Calculations on spinel-like LiCoO2 (100) (NM calculation) with r2SCAN meta-GGA yield a surface energy of 1.4 J/m2.

Calculations on AcPtSn (space group Pnma) with r2SCAN+rVV10 yield an energy of formation of -1.1 eV/atom.

With r2SCAN meta-GGA, we obtain for Th2Ir4B4C2H (space group C2) (NM calculation) a volume of 12 Å³/atom.

Calculations on Si-face 3C-SiC(111) terminated with 2/3 F and 1/3 Br with our DFT code (LDA) yield a grafting energy of -1.02 eV per site and an electron affinity of 6.06 eV.

Calculations on Ag3NbS4 (space group I-42m) with r2SCAN meta-GGA yield an energy of the cheapest swap of two unlike atoms of 3.74 eV.

Calculations on beryllium-doped BAs with a dopant concentration of 10^19.75 cm⁻³, grown at 900 °C with anion share 1 and a hydrogen partial pressure of 10^0 bar with our DFT code (r2SCAN) (remark: in holes, at the solubility limit) yield a log10 of the doping limit per cm³ of 19.52.

With our DFT code (r2SCAN), we obtain for a crystal of SnS with silver doping of 10^19.7 per cm³, thermally annealed at 350 °C following 500 °C growth at anion share 1 under hydrogen at 10^−4 bar (remark: hydrogen from H2 or its compound with the anion, whichever gives it the lower chemical potential) a log10 of the holes per cm³ of 20.10, a log10 of the compensating charge per cm³ of 15.06, a log10 of the solubility per cm³ of 19.68 and a supersaturation of 0.00429 eV.

With r2SCAN meta-GGA, we obtain for interstitial H in ZrTa6B14 (space group P6/m) a binding energy of one added H atom of -2.43 eV, a volume that one added H atom takes up of 3.0 Å³ and a change of the cell's net moment with one H atom added of 0.00 μB.

Calculations on rhombohedral Al4C3 with a fit to the RPA's screening (on r2SCAN's bands) yield an inverse range of the screening of 1.33 Å⁻¹.

Calculations on Ho2NiAu2Sb2 (space group P-4m2) with DFT (PBEsol) yield an energy of formation of -0.7 eV/atom.

With VASP (PBEsol), we obtain for CdTe (dopant: Na, doping density: 10^17/cm³, growth: 700 °C at anion share 1) a log10 of the holes per cm³ of 17.79 and a log10 of the compensating charge per cm³ of 15.48.

With r2SCAN meta-GGA, we obtain for Sc3CdO (space group Pm-3m) a net moment of 0.0 μB/atom.